La8SnBi4Te3 (space group #166)
functional: r2SCAN+rVV10
elastic stiffness constant C11: 94.2 GPa
elastic stiffness constant C12: 28.3 GPa
elastic stiffness constant C13: 42.7 GPa
elastic stiffness constant C33: 79.3 GPa
elastic stiffness constant C44: 47.3 GPa
elastic stiffness constant C14: -20.3 GPa

La2Co2SnSi (space group #99)
functional: r2SCAN meta-GGA
bulk modulus B0: 59 GPa

Sr3MgOs2O9 (space group #164)
functional: r2SCAN meta-GGA
absolute value of the spin moment μS at the Os site (SOC included): 1.09 μ_B

Cu2AuSi (space group Pnma)
functional: r2SCAN meta-GGA
average Bader volume of Cu: 12.0 Å^3
average Bader volume of Au: 20.3 Å^3
average Bader volume of Si: 12.0 Å^3